First-principles data

[LDA] Pb4N2HCl (R-3m) (remark: doubtful: it includes the strain energy of another functional's geometry): formation energy = 0.09 eV per atom
[PET-MAD-S 1.6+D3(BJ) (machine-learned potential)] In3GaAs3Bi (Cm): volume = 28.8 Å³ per atom